protonolysis reaction Zn(C$_2$H$_5$)$_2$ + HN(CH$_3$)$_2$ → Zn(N(CH$_3$)$_2$)(C$_2$H$_5$) + C$_2$H$_6$ in the gas phase by r2SCAN-D4//ωB97X-D3(BJ) (remark: the same calculation in ωB97M-V missed its lab check on activation energies) → ΔH‡ (298 K, singlet path, vs. separated reactants) 72.3 kJ mol⁻¹
amorphous Ga-Zn oxide (Ga:Zn = 1:1), Zn atom (bonded to 4 O; 3.22 Å from the defect) at an O vacancy (charge 0; the missing O was bonded to 3 Ga; nearest metals Ga at 1.5 Å, Ga at 1.7 Å, Ga at 2.7 Å, Zn at 3.1 Å and Zn at 3.2 Å) by LAK on r2SCAN geometries (remark: such values missed their lab check; a learned potential made the glass) → ⁶⁷Zn quadrupolar coupling constant C_Q -26.0 MHz
clean monoclinic HfO$_2$($\bar{1}$11) surface, C atom (in C2H3O2; bonded to 2 O and C) of reacted acetic acid (split into C2H3O2 (on Hf) and H (on O)), θ = 0.76 nm⁻² by r2SCAN on r2SCAN+rVV10 geometries (remark: other products may be lower; less sure, as electrons probably drifted into a level that the hole pulls down) → net Bader charge of the core-ionized carbon atom, core-hole charge included 0.48 e, ΔN$_{Bader}$ of the adsorbate (core-hole state minus ground state, overestimates charge transfer) 0.30
gaseous Mg(OEt)2, name: diethoxomagnesium by binary-encounter-Bethe (BEB) theory on Hartree-Fock orbitals with an ωB97M-V threshold (remark: not checked against measurements) → total electron impact ionisation cross-section at 70 eV 16.8 Å², total electron impact ionisation cross-section at 100 eV 16.5 Å², total electron impact ionisation cross-section at 200 eV 13.3 Å², total electron impact ionisation cross-section at 500 eV 7.89 Å², total electron impact ionisation cross-section at 1000 eV 4.80 Å²
post-reactive complex for MoCl$_4$ + AlH(CH$_3$)$_2$ → MoHCl$_3$ + Al(CH$_3$)$_2$Cl (ligand exchange, gas phase), on the triplet surface by PW6B95-D3(BJ)//ωB97X-D3(BJ) (remark: not checked against measurements) → H(298 K) − ΣH(free reactants, 298 K) -144.5 kJ mol⁻¹
surface reaction SiCl$_3$N(C(CH$_3$)(NCH$_3$))(CH$_3$)(ads) → SiCl$_2$N(C(CH$_3$)(NCH$_3$))(CH$_3$)(ads) + Cl(ads) on NiSi$_2$(111) with Si termination by rev-vdW-DF2 (remark: this method missed its lab check; the saddle is mainly another motion than the bond's breaking) → energy of the activated complex relative to the reactant in the gas phase -0.30 eV
ruthenium monoaluminide (space group Pm$\bar{3}$m, #221), Pd diffusion via vacancies, Ru-site substitutional–vacancy pair, vacancy also on the Ru site by RPBE on r2SCAN geometries (remark: not checked against measurements; activation energies built on it missed their lab check) → E$_m$ (3D) 2.19 eV, energy of the highest solute–vacancy exchange transition state above the lowest-energy solute–vacancy pair 1.79 eV
OH- and H-passivated Si(100)-(2×1) with one of each on every dimer and the OH groups lined up on a single side of the row, reaction Mo(CO)6 → Mo(CO)5* + CO, A = 1.18 nm² per cell by rev-vdW-DF2//r2SCAN+rVV10 (remark: r2SCAN+rVV10 missed its lab check on barriers) → E$_a$ from the adsorbed state 1.29 eV, transition-state energy referenced to the reactants at infinite separation 0.89 eV
bare ruthenium(0001), reaction Ru(tmm)(CO)3 → C7H5O3Ru* + H* (by C-H scission; Ru(tmm)(CO)3 = tricarbonyl(trimethylenemethane)ruthenium) at a full inhibitor layer of pyridine (bound by pyridine → pyridine*; 2.5 per nm²), 1.57 nm² supercell, gas pressure 10 Pa by transition-state theory on optB88-vdW//r2SCAN+rVV10 (remark: not checked against measurements; an unconfirmed saddle; assumes that the H is carried off; the inhibitors move aside, over an unknown barrier; with estimated vibrations) → log10 of net reaction events per site per second at 150 °C, disregarding competing reactions -7.5, log10 of net reaction events per site per second at 250 °C, disregarding competing reactions -6.3, log10 of net reaction events per site per second at 350 °C, disregarding competing reactions -5.5
surface reaction Rh(C$_2$H$_5$)(CO)$_2$_ads → Rh(C$_2$H$_4$)(CO)$_2$_ads + H_ads on single-crystal Rh(111) by optB88-vdW//rev-vdW-DF2 (remark: this method puts whole depositions too far uphill) → energy change of the surface reaction, each species adsorbed on its own -0.39 eV
F-atom loss on electron ionization of gaseous InF$_2$ (products: InF⁺ + F + 2 e⁻) by CCSD(T)//ωB97X-D3(BJ) (remark: not checked against measurements) → thermochemical onset at 0 K 12.58 eV
amorphous SiO$_2$ surface bearing 4.1 OH groups per nm², trimethylaluminium adsorbed on a full inhibitor layer of bis(dimethylamino)dimethylsilane (bound by SiMe2(NMe2)2 + H* → SiC4H12N* + C2H7N; 2.1 per nm²), less one molecule per cell,, 1.45 nm² supercell, gas pressure 10 Pa by transition-state theory on optB88-vdW//r2SCAN+rVV10 (remark: not checked against measurements; one patch of a glass that a learned potential made; the reference layer relaxed to a lower form; the slab has a lower form; with estimated vibrations) → lg θ$_{eq}$ for molecular adsorption at 250 °C, with no reactions considered -2.5
C–Ru pair (neutral atoms, isolated), lowest electronic state found, classical scattering, repulsive part of the potential, C projectile on a stationary Ru target, lab-frame energy by scalar-relativistic r2SCAN (remark: not checked against measurements) → nuclear stopping cross-section S$_n$(E) at E = 112 eV 48.8 eV Å², nuclear stopping cross-section S$_n$(E) at E = 336 eV 91.0 eV Å², nuclear stopping cross-section S$_n$(E) at E = 1119 eV 146 eV Å², nuclear stopping cross-section S$_n$(E) at E = 3357 eV 193 eV Å²
tetraboron carbide (space group Cm, #8), Cu$_\text{i}$ by r2SCAN with HSE06 band edges (remark: a lower state may be missing; such peaks were too low in GaN) → emission maximum assuming radiative hole capture by a center of charge -1 1.73 eV
ligand-exchange pathway from IrF$_6$ + BCl$_3$ to IrClF$_5$ + BCl$_2$F in the gas phase by ωB97M-V//ωB97X-D3(BJ) (remark: not checked against measurements; strong spin-orbit coupling is left out) → enthalpy change from reactants to products at 298 K -91.1 kJ mol⁻¹, Δ$_r$G(100 °C, 1 bar) -100.3 kJ mol⁻¹, Δ$_r$G(200 °C, 1 bar) -102.8 kJ mol⁻¹, Δ$_r$G(300 °C, 1 bar) -105.1 kJ mol⁻¹, Δ$_r$G(400 °C, 1 bar) -107.5 kJ mol⁻¹
amorphous InGaZnO$_4$ surface bearing 6.9 OH groups per nm², reaction [C4H9S]* + MoO2Cl2 → Cl* + [C4H9S]MoO2Cl at a full inhibitor layer of butanethiol (bound by BuSH + OH* → C4H9S* + H2O; 5.2 per nm²), 1.16 nm² supercell, gas pressure 10 Pa by transition-state theory on rev-vdW-DF2//r2SCAN+rVV10 (remark: not checked against measurements; from a constrained structure, not a true saddle; one patch of a glass that a learned potential made; the slab has a lower form; the top may be a constrained point on the way into the layer; with estimated vibrations) → Arrhenius activation energy E$_a$ with the adsorbed state as initial state, T = 400 °C 0.50 eV, log10 of the rate constant from the adsorbed state in s⁻¹ at 400 °C 8.4, log10 of the rate constant of the reverse reaction in s⁻¹ at 400 °C 8.4, log10 of the probability of reaction per gas-surface collision at 400 °C -6.4